Calculated properties

## Ca4Si2Se7S in Pm
PBEsol results
average electron effective mass: 0.51 mₑ

## tetragonal ordered CdSn₀.₅Si₀.₅P₂ in I4̄, tetragonal, (110) in-plane biaxial strain of -1.2%
mBEEF results
atomic volume: 23 Å³ per atom

## C15 NbCo₂, +3% axial strain along [111] at fixed cross-section
HSE06 results
remark: without LO-TO splitting
top zone-centre optical mode: 370 cm⁻¹

## rhombohedral Be₂Zn₃Se₄Te in R3m, rhombohedral, under biaxial strain of -3% in the (112̄0) plane, other dimensions fixed
PBEsol results
energy difference ΔE with respect to the unstrained lattice: 20.38 meV per atom
average in-plane stress (σxx + σyy)/2 (tensile > 0): -5.457 GPa

## monoclinic ordered In₀.₅Ga₀.₅Sb in P2/m, monoclinic
PBEsol results
remark: without LO-TO splitting
top zone-centre optical mode: 149 cm⁻¹

## Au2Cu3 in I4/mmm, at 3 GPa
LDA results
atomic volume: 13 Å³ per atom

## NbCuNi6 in Cmmm, -3% biaxial strain in the (001) plane
vdW-DF2 results
DOS within ~0.2 eV of EF: 0.895 states/eV per atom

## tetragonal TaAu in P4/nmm, tetragonal
r2SCAN results
remark: without LO-TO splitting
top zone-centre optical mode: 146 cm⁻¹

## cubic K₂SiH₆ in Fm3̄m, cubic
MACE-MPA-0 (machine-learned potential) results
atomic volume: 13 Å³ per atom

## VGaF6 in R-3, +0.75% biaxial strain in the (0001) plane
PBEsol results
net magnetic moment μ: 0.2 Bohr magnetons per atom

## tetragonal LaAgOSe in P4/nmm, tetragonal, +1% uniaxial strain parallel to [001]
MACE-MPA-0 (machine-learned potential) results
remark: without LO-TO splitting
top zone-centre optical mode: 424 cm⁻¹

## orthorhombic BaSrMgTe₃ in Cmcm, orthorhombic
r2SCAN results
softest optical mode frequency at q = 0 (negative if unstable): 26.46 cm⁻¹
average high-frequency dielectric constant: 5.440
directionally averaged long-wavelength refractive index: 2.332